DFT results

| Formula | Theory | Remark | Singlet–triplet gap (E$_S$ − E$_T$) [kJ/mol] |
|---|---|---|---|
| gaseous Mo(SiH3O)2Br2 | ωB97M-V//ωB97X-D3(BJ) | the singlet is spin-contaminated, so the true gap may be twice this | 32.2 |